DFT results

Cd5SSe3Te (R3m) by r2SCAN => formation enthalpy -0.7 eV/atom
famatinite In0.25Ga0.75As by evGW0@r2SCAN => theoretical VBM–CBM gap 1.1 eV; vs experiment: In0.25Ga0.75As (alloy, F-43m): band gap 1.18 eV (film, strained on GaAs, optical measurement)
LaHI2 (P63/mmc) by rVV10 => direction-averaged hole mass mh (harmonic mean) 5.923 m0, Hill shear modulus 15.75 GPa, modulus of elasticity (Hill average) 39.43 GPa, elastic tensor component C11 68.68 GPa, elastic tensor component C12 18.47 GPa
BiTlMg (#216) by LDA => theoretical smallest direct gap 0.396 eV
ordered Hf0.5Ti0.5Ag (#99) by LDA => formation enthalpy -0.1 eV/atom
Fe3PbSb2 (P-6m2) by BEEF-vdW => formation enthalpy 0.2 eV/atom
Ni2PtCoN (#123) by rev-vdW-DF2+SOC (remark: not the ground state) => D(E) averaged from about 0.4 eV below to about 0.4 eV above EF 1.389 states/eV per atom, largest local magnetic moment (spin contribution) 1.127 μ_B, maximum absolute m_orb over all atomic sites 0.050 μ_B
Ag2Sc2S3Se (C2) by r2SCAN => electron band mass 0.94 m0
TaNbAu (P4/nmm), on the lattice of TaNbPd by HSE06 => theoretical VBM–CBM gap 0.0 eV
Al2CuRh2 (#156) by PET-OMat-S (machine-learned potential) => K0 144 GPa
TlAlPAs (Cm) by PET-OMat-S (machine-learned potential) => volume 26 Å3/atom
Sc6Mg2C (#225) by HSE06 => min. optical phonon freq. at Γ (imag. as negative) 42.79 cm-1